DFT results

r2SCAN+rVV10 predicts that a Si₂Ge-back-bonded Ge dangling bond near the interface of SiO2 with strain-free Si0.25Ge0.75(001) (0.9 Å into the Si0.25Ge0.75 from interface 1, total charge 0, reaction: Ge-H + H2O → Ge-OH + H2) (remark: one path at one site in one model; an end point may not be fully relaxed; the products have a lower arrangement; not checked against measurements) has an energy of the final state relative to the neutral passivated site alone and H2O in the gas of 0.44 eV.
B2GP-PLYP-D3(BJ)//ωB97X-D3(BJ) predicts that the gas-phase dissociation Se(NHMe)(NEtMe) → Se(NEtMe) + NHMe (remark: not checked against measurements) has a bond dissociation energy at 0 K of 1.95 eV.
r2SCAN predicts that a Ge substitutional on La paired with a Ge substitutional on La in A-type La2O3 (charge -2, on the O site with 4 La at 2.37 to 2.45 Å, atom: O with 1 Ge at 1.83 Å and 2 La at 2.35 to 2.46 Å, part of the defect) has a Bader charge of O (ground state) of -1.35 e.
PBEsol on HSE06 geometries gives the Sb–vacancy pair (E center) in Ge (at the measured lattice, charge -2, spin 1/2, about Cs symmetry, nucleus: Ge with 4 Ge at 2.46 to 2.53 Å, 2.53 Å from the atom with the most spin, mean of 2 alike) (remark: probably depends on the cell's size) a net spin on the atom (in its Voronoi cell) of 0.048 electrons.
HISS predicts that a vanadium substitutional on Zr in monoclinic ZrO2 (net spin 0 μB at charge +1 and 1 μB at charge 0) (remark: the host also self-traps holes; such values missed their lab check) has an emission width at 0 K (hole capture at charge 0) of 0.50 eV.
HISS predicts that an O vacancy with added S near the interface of amorphous SiO2 on amorphous InGaZnO4 (3.3 Å into the amorphous InGaZnO4 from interface 1) (remark: one site in one model; the glass itself may hold the carrier; the passivant doesn't stay bonded at the defect; includes a wider rearrangement of the stack; an unsure charge correction; the same calculation in HSE06 missed its lab check) has a transition level above valence band of amorphous InGaZnO4 (+6/0) of 3.05 eV.
HSE06 gives defect complex of C_O and F near the interface of amorphous Al2O3 on amorphous InGaZnO4 (2.8 Å into the amorphous InGaZnO4 from interface 1) (remark: one site in one model; shallow levels aren't counted; includes a wider rearrangement of the stack) a stable charge with the Fermi level at the VBM of amorphous InGaZnO4 of 5 e.
r2SCAN with semicore states predicts that an O atom (bonded to 2 Ga and 1 Zn at 1.84 to 2.11 Å) in amorphous Ga-Zn oxide (Ga:Zn = 5:1) (defect-free, quenched sample 4) (remark: such values missed their lab check; a learned potential made the glass) has a quadrupole coupling C_Q of ¹⁷O of 3.79 MHz.
HSE06 predicts that S on As's site next to interstitial H in zinc-blende GaAs (F-43m) (charge +1, spin 1/2, about C3v symmetry, nucleus: As with 4 Ga at 2.44 to 2.45 Å, 8.52 Å from the atom with the most spin, mean of 3 alike) (remark: this charge is never the stable one; the isotropic part lacks core polarization; in a test radical the isotropic part was over 25% off the all-electron value) has a principal ⁷⁵As hyperfine value (smallest in size) of 17.0 MHz, a principal ⁷⁵As hyperfine value (middle in size) of 17.6 MHz and a principal ⁷⁵As hyperfine value (largest in size) of 30.9 MHz.
PBEsol gives the band of the Si-C stretch of CH3 bonded to Si (mixed with the skeletal bend at Si bonded to C, two N and O; one mode per cell) at the reacting site after the step O-H* + SiMe2(NMe2)2 → O-SiMe(NMe2)2* + CH4 on α-cristobalite SiO2(101) surface with 4.9 single silanol groups per nm² (1.6 nm² cell) (remark: not checked against measurements; the product may have lower forms) an infrared intensity (per cell, field normal to the surface) of 3.2 km/mol.
HSE06 gives a Mg substitutional on B paired with a N vacancy in h-BN (P6_3/mmc) (at the measured lattice, charge -1, spin 1/2, about Cs symmetry) a net spin on all the B atoms of 0.75 electrons, a net spin on all the Mg atoms of 0.09 electrons and a net spin on all the N atoms of 0.16 electrons.
r2SCAN on r2SCAN+rVV10 geometries gives the reaction P=O + HCl → P(Cl)-OH of one molecule with one P=O bond in phosphosilicate glass with one P to eight Si (modelled as Si32P4O74) (at one 1.45 Å bond picked as typical, with the attacked P bonded to O at 1.45, O at 1.55, O at 1.55 and O at 1.59 Å, and the double bond's O to 1 P) (remark: barely checked against measurements; the glass is a bond-switching model; probably about 0.2 eV too low, to judge by coupled cluster on molecules) a transition-state energy (relative to the free gas and the empty glass) of 1.47 eV and an activation barrier (from the molecule's lowest state beside the bond) of 1.51 eV.
optB86b-vdW gives a bilayer of ZrSSe (Se-Zr-S from the bottom) on SnSe2 in AbC AcB stacking (sites lettered from the bottom, anions in capitals, strained to a common lattice) (remark: not checked against measurements; sensitive to the choice of valence shells) an interlayer spacing between the facing atomic planes of 3.098 Å.
r2SCAN on r2SCAN+rVV10 geometries predicts that the reaction Si-Si + CH3OH → Si-OCH3 + H-Si of one molecule with one Si-Si bond in hydrogenated amorphous silicon carbide (a-SiC:H, 42 at.% H, Si40C44H60 cell) (at one 2.47 Å bond picked as typical, with the attacked Si bonded to 3 C and 1 Si, and the leaving Si to 3 C and 1 Si at angles of 101°, 110° and 119° to the bond) (remark: the same calculation in r2SCAN+rVV10 missed its lab check on reaction energies; the glass is a bond-switching model) has a reaction energy (from the free gas and the empty glass, negative if favourable) of 0.82 eV.
DD-PBE0 on HSE06 geometries gives a Ga substitutional on Hf paired with a N substitutional on O in HfZrO4 (Pc) (polar orthorhombic phase, Hf and Zr in alternate (001) planes, charge +1, spin 1/2, on the O site with 2 Hf and 1 Zr at a mean 2.11 Å, about C1 symmetry, nucleus: Ga with 4 O at 1.86 to 2.15 Å and 1 N at 1.92 Å, part of the defect, 1.92 Å from the atom with the most spin) (remark: the isotropic part lacks core polarization) an isotropic ⁶⁹Ga hyperfine coupling a of -156 MHz and an axial ⁶⁹Ga hyperfine coupling b (A∥ = a + 2b) of 3.06 MHz.
optB86b-vdW on r2SCAN geometries predicts that vacancy-assisted Os migration in ZrC (Fm-3m) (on Zr's site, paired with a vacancy of Zr) (remark: the same calculation in r2SCAN missed its lab check; a lower path may be missing) has an activation energy of diffusion at a fixed vacancy concentration of 3.36 eV.
r2SCAN ΔSCF on r2SCAN+rVV10 geometries gives a Cl atom (in Cl2W; bonded to W) of reacted WCl6 (split into Cl2W (on Mo) and 4 × Cl (on Mo)) on clean Mo(110) (coverage 0.89 per nm²) (remark: its lab check passed, but had no case like this; other products may be lower) a core-level Cl 2p3/2 binding energy (from the Fermi level, calibrated to one measured line) of 198.43 eV.
r2SCAN gives a Ga atom (bonded to 5 O; to 4 O without the defect; 2.72 Å from the defect) at interstitial H (charge -1; as a hydroxyl; nearest metals Ga at 2.5 Å, Zn at 2.6 Å, Ga at 2.7 Å, Zn at 2.7 Å and Zn at 2.9 Å) in non-crystalline Ga-Zn oxide of metal composition Ga:Zn = 2:1 (remark: such values missed their lab check; a learned potential made the glass; metals trap two of the electrons; includes a lasting rearrangement of the glass) a quadrupole coupling C_Q of ⁷¹Ga of -23.0 MHz and a field-gradient asymmetry η of 0.39.
r2SCAN+rVV10 gives a Cl atom (bonded to Mo, and to Rh of the surface; one of 2 alike) of intact adsorbed MoOCl4 on bare Rh(111) (coverage 1.01 per nm²) (remark: at best metastable, as a reacted form is lower) a bond length Cl-Mo of 2.46 Å, a bond length Cl-Rh (to the surface) of 2.35 Å and a height above the adsorbate-free surface's top heavy atom of 2.4 Å.
r2SCAN with HSE06 band edges predicts that Re on Hf's site in HfO2 (Pca21) (in the growth that favours it most, with chemical potentials relative to the elements of 0 eV for Re and -6.41 eV for Hf) (remark: an unsure finite-size correction; not checked against measurements) has a formation energy with Fermi level at valence band top (charge -5) of 25.51 eV.
r2SCAN+rVV10//rev-vdW-DF2 predicts that the reaction Hf(N(CH3)2)2Cp(NH)* → Hf(N(CH3)2)2(Cp)* + NH* on Hf/N-terminated HfN(100) (remark: the same calculation in rev-vdW-DF2 missed its lab check; the barrier may be far too high, as the path may not begin at the reactant's lowest pose; only an estimate, as no saddle converged) has an activation barrier from the adsorbed reactant of 1.89 eV.
PBEsol ΔSCF on r2SCAN geometries predicts that a Li substitutional on Al paired with an O substitutional on N in AlN (charge -1, atom: Al with 1 O at 1.85 Å and 3 N at 1.87 to 1.88 Å, 1.8 Å from the defect) (remark: such values missed their lab check, which had only other elements) has a core-level Al 2p binding-energy shift (relative to the perfect crystal) of 0.14 eV.
rev-vdW-DF2 predicts that the reaction SiH2Cl2* → SiH2Cl* + Cl* on Si-terminated NiSi2(111) precovered with 1.7 PF3 per nm² (1.15 nm² cell) (remark: not checked against measurements; an adsorbed state may be short-lived) has a reaction energy (each species adsorbed separately) of -1.03 eV.
DD-PBE0 on HSE06 geometries gives a H interstitial defect paired with the O self-interstitial in C-type Y2O3 (charge 0, spin 1/2, about C1 symmetry, nucleus: O with 1 O at 2.23 Å and 4 Y at 2.25 to 2.47 Å, part of the defect and with the most spin) (remark: this charge is never the stable one) an isotropic ¹⁷O hyperfine coupling a of -53.6 MHz, an axial ¹⁷O hyperfine coupling b (A∥ = a + 2b) of -97.3 MHz, a quadrupole coupling eQVzz/h of ¹⁷O of -11.7 MHz and a net spin on the atom (in its Voronoi cell) of 0.622 electrons.